β-silver bismuth diselenide, at 6 GPa by GGA-PBEsol -> reflectance at 589 nm 68.23 %, index of refraction at 589 nm 6.165, extinction coefficient κ (λ = 589 nm) 5.127, index of refraction at 193 nm 1.128, extinction coefficient κ (λ = 193 nm) 1.552
wolframite-type MgWO4 (P2/c), +1% biaxial strain in the (001) plane, other dimensions held by r2SCAN+rVV10 (remark: doubtful) -> harmonic mean of the directional hole effective masses 2.508 m_e
Mn8Cr (I4/mmm, #139) by GGA-PBEsol -> density of states within about 0.2 eV of the Fermi energy 1.802 states/eV per atom, spin polarisation in the vicinity of the Fermi level 32.43 %, largest on-site spin moment 0.997 μB
Cd2Al2Te5 (P-3m1) by HSE12s -> calculated band gap E_g 0.63 eV